First-principles data

Within MACE-MPA-0 (machine-learned potential), Sr<sub>2</sub>Nb<sub>2</sub>S<sub>7</sub> (space group Cmc2<sub>1</sub>) (remark: doubtful: it relaxed to a cell whose proportions differ from the given one's by over 8%; without LO-TO splitting) is found to have a highest optical phonon frequency at Γ of 459 cm^-1.

Mg<sub>2</sub>V<sub>4</sub>CN (space group P-3m1) was studied in HSE06, where its formation energy per atom equals -0.5 eV/atom.